Computed values

DFT-PBEsol run on orthorhombic In₂CuCo (Imm2, no. 44) finished: bulk modulus K = 94 GPa
PET-OMAD-S (machine-learned potential) run on tetragonal In₂AuCu₅ (I4/mmm, no. 139) finished: bulk modulus K = 120 GPa
rVV10 run on trigonal Zr₂S₂SeTe (P3m1, no. 156) finished: bulk modulus K = 34 GPa
hybrid DFT (HSE06) run on rhombohedral ZnK₄Sb₂ (R-3m, no. 166) finished: bulk modulus K = 13 GPa
PET-OMAD-S (machine-learned potential) run on cubic CuTa₃ (Pm-3n, no. 223) finished: bulk modulus K = 177 GPa
PET-OMAD-S (machine-learned potential) run on monoclinic Ca₆SeTe₅ (C2/m, no. 12) finished: bulk modulus K = 41 GPa
PET-OMat-S (machine-learned potential) run on Pt2IrGe (Fmmm) finished: bulk modulus K = 219 GPa
DFT-PBEsol run on monoclinic Hg₂Be₂SeS₃ (Pm, no. 6) finished: bulk modulus K = 72 GPa
hybrid DFT (HSE06) run on Co2In3 (P-3m1) (remark: doubtful) finished: bulk modulus K = 62 GPa
DFT (r2SCAN) run on tetragonal Sc₄Lu (I4/mmm, no. 139) finished: bulk modulus K = 49 GPa
PET-OMat-S (machine-learned potential) run on tetragonal CdNi₂Pt₃ (P4/mmm, no. 123) finished: bulk modulus K = 184 GPa
rVV10 run on trigonal TiSnS₂Se₂ (P3m1, no. 156) finished: bulk modulus K = 36 GPa
PET-OMat-S (machine-learned potential) run on orthorhombic InZrSc₂ (Pmm2, no. 25) finished: bulk modulus K = 65 GPa
hybrid DFT (HSE06) run on orthorhombic PbRh₂Y₂Si (Imma, no. 74) finished: bulk modulus K = 90 GPa
Stillinger-Weber (force field) run on Cd3Zn2Te5 (Imm2) finished: bulk modulus K = 48 GPa
PET-OMat-S (machine-learned potential) run on orthorhombic NiPt₂W (Pmmm, no. 47) finished: bulk modulus K = 250 GPa
DFT-PBEsol run on tetragonal GaAl₅Co₂Ti₄ (I4/mmm, no. 139) finished: bulk modulus K = 138 GPa
DFT-PBEsol run on LaPd4Pt (Cmmm) finished: bulk modulus K = 160 GPa
DFT-PBEsol run on Pb2CuS3 (Immm) finished: bulk modulus K = 61 GPa
DFT-PBEsol run on monoclinic PtNi₅B₆ (Cm, no. 8) finished: bulk modulus K = 211 GPa
SevenNet-l3i5 (machine-learned potential) run on tetragonal PbLaO₂Cl (I4mm, no. 107) finished: bulk modulus K = 26 GPa
hybrid DFT (HSE06) run on rhombohedral SnAu₂Sb (R-3m, no. 166) finished: bulk modulus K = 83 GPa
GFN1-xTB (tight binding) run on orthorhombic Ga₅PAs₃Sb (Imm2, no. 44) finished: bulk modulus K = 59 GPa
DFT-PBEsol run on Mg3Ni2Pd4Sb3 (Imm2) finished: bulk modulus K = 121 GPa